Computed values

r2SCAN gives Cr5Ge (C2/c, No. 15) a maximum magnetic moment on an individual atom of 2.79 μB, a magnetization of 0.00 T and a spin polarization ratio at the Fermi energy (absolute value) of 0.00 %.
r2SCAN predicts that Ba2V2Se5 (P-1, No. 2) (remark: the magnetic order is undecided) has a maximum magnetic moment on an individual atom of 2.03 μB, a magnetization of 0.19 T, a spin polarization ratio at the Fermi energy (absolute value) of 94 % and an energetic preference for ferromagnetism over the lowest-lying alternative ordering of 0.0 meV per magnetic atom.
r2SCAN gives Mn2CoSi3 (P63/mcm, No. 193) a maximum magnetic moment on an individual atom of 2.49 μB, a magnetization of 0.00 T, a spin polarization ratio at the Fermi energy (absolute value) of 0.00 % and an energetic preference for ferromagnetism over the lowest-lying alternative ordering of -125 meV per magnetic atom.
r2SCAN predicts that VO2 (I-4m2) has a maximum magnetic moment on an individual atom of 0.76 μB, a magnetization of 0.00 T, a spin polarization ratio at the Fermi energy (absolute value) of 0.00 % and an energetic preference for ferromagnetism over the lowest-lying alternative ordering of -15 meV per magnetic atom.